monoclinic PdNi$_{7}$Ge$_{2}$Si$_{6}$ [Pm, #6], neutral interstitial Ge (Ge$_{\mathrm{i}}$), 32-atom cell; MGGAC; electronic DOS in a window of about ±0.4 eV centered on the Fermi energy: 0.306 states/eV per atom
monoclinic Cu$_{2}$PbTe$_{3}$ [Cm, #8]; DFT (r2SCAN); electronic DOS in a window of about ±0.4 eV centered on the Fermi energy: 0.514 states/eV per atom
Sc4Nb6Ge5As [Cm], close pair; hybrid DFT (HSE06); electronic DOS in a window of about ±0.4 eV centered on the Fermi energy: 0.401 states/eV per atom
monoclinic Ta$_{2}$NbMoCo$_{12}$ [C2, #5]; DFT-PBEsol; electronic DOS in a window of about ±0.4 eV centered on the Fermi energy: 0.982 states/eV per atom
Y2PtSi3 [Fmmm]; HSEsol+SOC; electronic DOS in a window of about ±0.4 eV centered on the Fermi energy: 0.299 states/eV per atom
orthorhombic SnGe$_{5}$ [C222$_{1}$, #20], B replacing Ge (B$_{\mathrm{Ge}}$) (site 2 of 4), 1 in 20; r2SCAN+SOC; electronic DOS in a window of about ±0.4 eV centered on the Fermi energy: 0.154 states/eV per atom
rhombohedral RbWCl$_{6}$ [R-3m, #166], Mn replacing W (Mn$_{\mathrm{W}}$), 1 in 4; hybrid DFT (HSE06) (remark: doubtful: the cells may be in different spin or electronic states, so their differences needn't come from the stated change); electronic DOS in a window of about ±0.4 eV centered on the Fermi energy: 0.116 states/eV per atom
AuPb3 [I-42m], Si substituting for Pb (2-fold site), 4.17% Si; DFT (r2SCAN); electronic DOS in a window of about ±0.4 eV centered on the Fermi energy: 0.457 states/eV per atom
hexagonal PtZn$_{2}$Al [P6$_{3}$/mmc, #194], Sn replacing Al (Sn$_{\mathrm{Al}}$), 1 in 8; AM05; electronic DOS in a window of about ±0.4 eV centered on the Fermi energy: 0.214 states/eV per atom
cubic Ti$_{3}$Sn [Pm-3m, #221], Cu replacing Sn (Cu$_{\mathrm{Sn}}$), 1 in 8; DFT (r2SCAN); electronic DOS in a window of about ±0.4 eV centered on the Fermi energy: 1.311 states/eV per atom
tetragonal Ca$_{4}$InSb [P4/mmm, #123], Cd replacing Sb (Cd$_{\mathrm{Sb}}$), 1 in 4; DFT-PBEsol; electronic DOS in a window of about ±0.4 eV centered on the Fermi energy: 0.610 states/eV per atom
PtAu2Zn [P4/mmm]; hybrid DFT (HSE06); electronic DOS in a window of about ±0.4 eV centered on the Fermi energy: 0.147 states/eV per atom
hexagonal Ga$_{2}$AlN$_{2}$P [P6$_{3}$mc, #186]; r2SCAN+SOC; electronic DOS in a window of about ±0.4 eV centered on the Fermi energy: 0.040 states/eV per atom
orthorhombic V$_{15}$Co [Cmmm, #65], neutral missing vanadium atom (Va$_{\mathrm{V}}$) (site 3 of 7), 32-atom cell; DFT-PBEsol; electronic DOS in a window of about ±0.4 eV centered on the Fermi energy: 1.366 states/eV per atom
tetragonal Ti$_{4}$CoSn [P4/mcc, #124]; r2SCAN+rVV10; electronic DOS in a window of about ±0.4 eV centered on the Fermi energy: 1.188 states/eV per atom
Hf2PtSi2 [P4/mbm], neutral Pt-on-Hf antisite, 40-atom cell; r2SCAN+D3(BJ)-ATM; electronic DOS in a window of about ±0.4 eV centered on the Fermi energy: 0.337 states/eV per atom
tetragonal IrRhIn$_{2}$ [P4/mmm, #123], Ni replacing Rh (Ni$_{\mathrm{Rh}}$), 1 in 8; TM; electronic DOS in a window of about ±0.4 eV centered on the Fermi energy: 0.452 states/eV per atom
Bi<sub>2</sub>IrO<sub>6</sub> [Pc], Sn atom occupying a Bi lattice site (Sn<sub>Bi</sub>) (site 2 of 2), 12.5% Sn; DFT (r2SCAN) (remark: doubtful: the cells may differ in a second way, such as a distortion that only some of them made, so their differences needn't come from the stated change); electronic DOS in a window of about ±0.4 eV centered on the Fermi energy: 0.495 states/eV per atom
MoCo3SiGe3 [P1]; WC; electronic DOS in a window of about ±0.4 eV centered on the Fermi energy: 0.845 states/eV per atom
hexagonal ZrMn$_{6}$AlSn$_{5}$ [P-6m2, #187], Sb replacing Sn (Sb$_{\mathrm{Sn}}$) (site 2 of 4), 20% Sb; DFT (LDA); electronic DOS in a window of about ±0.4 eV centered on the Fermi energy: 0.582 states/eV per atom; spin polarization near the Fermi level: 0.30 %; net μ$_{spin}$ per cell: 13.06 μ_B; largest single-site spin moment (m$_{max}$): 2.440 μ_B
MnGaAl [P42/mmc]; DFT (r2SCAN); electronic DOS in a window of about ±0.4 eV centered on the Fermi energy: 0.434 states/eV per atom; spin polarization near the Fermi level: -17.56 %; largest single-site spin moment (m$_{max}$): 2.366 μ_B
orthorhombic Ba$_{2}$MgAg$_{3}$Sn$_{4}$ [C222, #21], Bi replacing Sn (Bi$_{\mathrm{Sn}}$) (site 1 of 3), 1 in 12; DFT-PBEsol; electronic DOS in a window of about ±0.4 eV centered on the Fermi energy: 0.417 states/eV per atom
hexagonal YPd$_{2}$Al [P6$_{3}$/mmc, #194], neutral Y-on-Al antisite (Y$_{\mathrm{Al}}$), 32-atom cell; rMS-RPBEl; electronic DOS in a window of about ±0.4 eV centered on the Fermi energy: 0.534 states/eV per atom
tetragonal Au$_{2}$In$_{2}$BiSb [P-4m2, #115], Sn replacing In (Sn$_{\mathrm{In}}$) (site 1 of 2), 12.5% Sn; DFT (LDA); electronic DOS in a window of about ±0.4 eV centered on the Fermi energy: 0.390 states/eV per atom